Simulation summary

Ba2ZnTe2F2 in P-4m2
functional: r²SCAN+rVV10 shifted to the HSE06 gap
computed onset above band gap: 0.28 eV
onset of direct absorption at 10 per μm: 3.97 eV
direct absorption at 589 nm: 0.00 per μm
efficiency of an ideal solar cell 0.5 μm thick by direct absorption: 9.9 %

Sc$_3$ZnO (scandium zinc oxide) in C2/m, No. 12
functional: r²SCAN
volume: 17.8 Å³ per atom

Sc$_3$NiAl$_3$Ge$_2$ (scandium nickel aluminum germanide) in P$\bar{6}$2m, No. 189
functional: r²SCAN
formation energy: -0.79 eV per atom

Y-Ag compound YAg in Pnma, No. 62
functional: r²SCAN
colour CIELAB (L*): 76
colour CIELAB (a*): 2
colour CIELAB (b*): 5
colour CIELAB (C*): 5

Y4AuSeS2 in P2/m
functional: r²SCAN
field gradient Vzz (Se): 4.15 ×10²¹ V/m²
field gradient's asymmetry (Se): 0.47

BaSrBi2O6 in P21
functional: r²SCAN
formation energy: -1.99 eV per atom

Nb-Ni-Sn compound Nb$_4$Ni$_5$Sn$_5$ in I$\bar{4}$, No. 82
functional: r²SCAN
hole mass (in the ab plane): 5.0 m_e
hole mass (along c): 1.1 m_e

AsSeY in Pnma, No. 62
functional: r²SCAN
bulk modulus: 79 GPa